DFT results

Q: What does TASK give for C on Si's site near the interface of SiO2 on 4H-SiC(1-100) (5.8 Å into the amorphous SiO2 from interface 1, at a site bonded to 4 O) (remark: one site in one model; one charge is only metastable; includes a wider rearrangement of the stack; not converged with the cell's size; its depth differs with its charge; the same calculation in HSE06 missed its lab check)?
A: The +1/0 trap level above the valence band edge of 4H-SiC is -0.92 eV and the 0/-1 trap level above the valence band edge of 4H-SiC is 4.23 eV.